Simulation summary

Task: estimate the r²SCAN on HSE06 geometries result for a pair made of an oxygen monovacancy and a silicon-for-hafnium substitution in ferroelectric orthorhombic HfO2 (charge -3, spin 1/2, on the O site with 3 Hf at a mean 2.10 Å, about C1 symmetry, nucleus: O with 4 Hf at 2.14 to 2.23 Å, 3.47 Å from the atom with the most spin) (remark: the electron may be partly the host's own; in a test radical the isotropic part was over 25% off the all-electron value).
Answer: ¹⁷O isotropic hyperfine coupling constant -18.0 MHz and ¹⁷O anisotropic hfi parameter (A∥ − a)/2 -5.30 MHz

Task: estimate the HSE06 result for a pair made of a nitrogen monovacancy and a magnesium-for-boron substitution in hexagonal BN (at the measured lattice, charge -1, spin 1/2, about Cs symmetry, nucleus: N with 3 B at 1.43 to 1.46 Å, 1.46 Å from the atom with the most spin, mean of 2 alike).
Answer: isotropic part of the nitrogen-14 hyperfine tensor -2.24 MHz, dipolar hyperfine coupling T of ¹⁴N (A∥ = A_iso + 2T) 0.44 MHz, e²Qq/h (¹⁴N) -0.41 MHz, ηQ 0.28, spin density integrated over the atom's Voronoi cell 0.010 electrons and s-orbital spin population in the atom's PAW sphere -0.001 electrons

Task: estimate the PBEsol result for La,Ti-codoped m-Hf0.5Zr0.5O2 (P21/c), 12.5% La and 6.25% Ti per cation site, compensating V_O on 3.12% of O sites (fully relaxed Hf13Zr13La4Ti2O62 supercell, one special quasi-random structure) (remark: not checked against measurements).
Answer: average ion-clamped dielectric constant ε∞ 5.17

Task: estimate the PBEsol on r²SCAN geometries result for an extra Ag atom in fluorosilicate glass (SiOF) with 7% F (charge state q = +1, electron chemical potential at midgap, average over the cells' most stable sites) (remark: not checked against measurements; the glass is a bond-switching model).
Answer: solution energy relative to bulk Ag 2.11 eV and E_sol (ref. free Ag atom) -0.98 eV

Q: What does r²SCAN+rVV10 give for one Ar atom on free-standing pristine monolayer 1H-WSe2 (at the transition state for passing through) (remark: bonds of the sheet break open; new bonds form within the sheet)?
A: The maximum guest harmonic frequency in the rigid-sheet approximation is 389 1/cm, the harmonic vib. freq. of the guest (2nd highest, frozen host) is 198 1/cm and the real wavenumber along the path with the sheet held still is 134 cm-1.

Q: What does LAK on r²SCAN geometries give for a Zn atom (neighbours O at 1.91, 1.95, 1.99 and 2.03 Å; nearest metal Ga at 2.83 Å; 2.49 Å from the defect) at an O vacancy (charge +2; the missing O was bonded to 2 Ga and 1 Zn; nearest metals Ga at 2.0 Å, Ga at 2.1 Å, Zn at 2.5 Å, Ga at 3.6 Å and Zn at 3.7 Å) in gallium zinc oxide (amorphous, 5 Ga per 1 Zn) (remark: such values missed their lab check; a learned potential made the glass)?
A: The nuclear quadrupole coupling constant C_Q of ⁶⁷Zn is 17.8 MHz and the asymmetry parameter η of the electric field gradient tensor is 0.44.

Q: What does LDA on r²SCAN+rVV10 geometries give for a shorted capacitor of wurtzite Al0.86B0.14N (0001) between Ta-ended TaN(111) electrodes (8 cation planes thick, ordered alloy with zigzag chains of the rarer cation, rock-salt TaN strained to fit the film, single domain) (remark: the same calculation in r2SCAN+rVV10 missed its lab check; an interface reacted; includes any change in the interface's bonding)?
A: The change in electron Schottky barrier height on polarization reversal (P away from minus toward the electrode) is -0.07 eV.

Q: What does r²SCAN+rVV10 give for the reaction Ga(CH3)2* + H* → GaCH3* + CH4(g) (elimination from an adsorbed fragment; the group's CH3 leaves with the other site's H, and its Ga atom bonds to that site) at the two atoms of one dimer (Si-Ga(CH3)2 and Si-H) on otherwise H-terminated Si(001)-(2×1) (simulation cell of area 2.36 nm²)?
A: The change in outward electric dipole moment per cell on forming the activated complex from the unreacted surface is 0.22 e Å, the q_Hirshfeld(reacting Si) at the TS is -0.04 e, the q_Hirshfeld(reacting H) at the TS is 0.00 e, the q_Hirshfeld(reacting Ga) at the TS is 0.29 e, the q_Hirshfeld(reacting C) at the TS is -0.17 e and the shift in the cell's dipole toward the vacuum after the step and purge of any gaseous product, referenced to the pre-step surface is 0.15 e Å.

Q: What does r²SCAN+rVV10//rev-vdW-DF2 give for the reaction iPr-amd* + HCOOH* → HiPr-amd* + HCOO* on Co(0001) (HiPr-amd: N,N'-diisopropylacetamidine, iPr-amd: N,N'-diisopropylacetamidinate) (remark: not checked against measurements)?
A: The reaction energy with each species adsorbed separately is -0.28 eV.

Task: estimate the HSE06 result for substitutional C on the Si site near the Al2O3/4H-SiC(0001) interface (1.0 Å into the 4H-SiC from interface 1, the Si face, (0001), of 4H-SiC against Al2O3, at a site bonded to 3 C + 1 O, Fermi level at the VBM of 4H-SiC, against graphite and Si) (remark: one site in one model; includes a wider rearrangement of the stack; not checked against measurements).
Answer: E_f (q = +2) 4.23 eV, E_f (q = 0) 4.11 eV and E_f (q = -1) 7.76 eV

Q: What does PBE0-D3(BJ)//ωB97X-D3(BJ) give for the gas-phase formation of HfH3I and BH2I from HfH2I2 and BH3 via ligand exchange (remark: not checked against measurements)?
A: The enthalpy of reaction at 298 K is 125.4 kJ/mol.

Q: What does HSE06 on r²SCAN geometries give for a Ga atom (bonded to 5 O; 3.64 Å from the defect) at interstitial H (charge -1; as H on metal; nearest metals Ga at 1.6 Å, Zn at 2.1 Å, Zn at 2.8 Å, Ga at 2.9 Å and Zn at 3.5 Å) in gallium zinc oxide (amorphous, 2 Ga per 1 Zn) (remark: such values missed their lab check; a learned potential made the glass; usually not the lowest form at this charge; includes a lasting rearrangement of the glass)?
A: The ⁷¹Ga NMR quadrupolar coupling parameter C_Q is 25.7 MHz.